Within r2SCAN, LuPt2Al2 (P4/nmm) (+1% uniaxial strain along [110]) is found to have an avg. transverse strain ε_T of -0.308 %.
Within HSE06, AlSiO3 (P-31m) (+1% uniaxial strain along [1-100]) is found to have an avg. transverse strain ε_T of -0.231 %.
Cu2HgSnTe4 (I-42m) (+1.2% uniaxial strain along [001]) was studied in r2SCAN, where its avg. transverse strain ε_T equals -0.473 %.
CdHgZn2S4 (I-42m) (+1% uniaxial strain along [001]) was studied in HSE06, where its avg. transverse strain ε_T equals -0.385 %.
CdZnTe2 (P-4m2) (+1% uniaxial strain along [110]) was studied in HSE06, where its avg. transverse strain ε_T equals -0.374 %.
IrCu4Ag (P3m1) (+1% uniaxial strain along [11-20]) was studied in r2SCAN, where its avg. transverse strain ε_T equals -0.382 %.
Within r2SCAN, Ti4ZnRh (P4/nmm) (-1.5% uniaxial strain along [110]) is found to have an avg. transverse strain ε_T of 0.565 %.
Ce2AgAuSi2 (P3m1) (-1.5% uniaxial strain along [1-100]) was studied in PBEsol, where its avg. transverse strain ε_T equals 0.644 %.
TiCo5Al4 (P4/mmm) (+3% uniaxial strain along [110]) was studied in PBEsol, where its avg. transverse strain ε_T equals -0.600 %.
MgLa4Ag2Zn (R-3m) (-0.5% uniaxial strain along [0001]) was studied in r2SCAN, where its avg. transverse strain ε_T equals 0.129 %.
TaNbSi3C5 (P3m1) (-1% uniaxial strain along [1-100]) was studied in r2SCAN, where its avg. transverse strain ε_T equals 0.213 %.
Nb5Ir4Pd (P4/mmm) (+1% uniaxial strain along [001]) was studied in r2SCAN, where its avg. transverse strain ε_T equals -0.304 %.